Crystal & Symmetry & Functional & Result \\
\hline
Ge$_3$HfN$_8$Si$_2$ & R3m & r²SCAN & theoretical band gap 2.32 eV \\
AlLa$_3$Sn$_2$Y$_3$Zn$_3$ & Imm2 & MACE-MPA-0 (machine-learned potential) & bulk modulus 54 GPa \\